Simulation summary

compound & case & theory & remark & quadrupole coupling C_Q of ⁷¹Ga [MHz] \\
\hline
amorphous InGaZnO4 & Ga atom (bonded to 4 O; 2.36 Å from the defect) at an O vacancy (charge +2; the missing O was bonded to 3 In and 1 Ga; nearest metals In at 2.2 Å, Ga at 2.4 Å, In at 2.4 Å, In at 2.6 Å and Ga at 3.4 Å) & LAK on r2SCAN geometries & such values missed their lab check; a learned potential made the glass & -21.6 \\